First-principles data

According to r²SCAN, the B31 NiSi (011) surface has a r²SCAN adsorption energy of H$_{2}$O of -0.61 eV, a r²SCAN adsorption energy of NH$_{3}$ of -1.19 eV and a H$_{2}$O adsorption energy minus NH$_{3}$ adsorption energy with the r2SCAN meta-GGA functional of 0.575 eV.